First-principles data

Compound & Symmetry & Case & Method & DOS within ~0.4 eV of E_F [states/eV per atom] \\
\hline
PdLaGeP & P4/nmm & Va_La^{0}, calculated in a cell of 32 atoms & rMS-RPBEl & 0.502 \\